Computed values

Al on a Si site at the Σ5 (310)[001] symmetric tilt grain boundary of CaF2-type CoSi2 (ground-state solute position, one solute per 0.89 nm² of boundary) was studied in r2SCAN, where its nearest Co neighbor distance of the Al solute equals 2.46 Å, its nearest Si neighbor distance of the Al solute equals 2.55 Å, its Bader charge of the aluminum solute equals 2.09 e and its Voronoi polyhedral volume of the Al solute atom equals 15.1 Å^3.